Simulation summary

PBEsol gives Sc₆In₂O (scandium indium oxide) (space group Fm3̄m) a volume per atom of 19 Å^3/atom.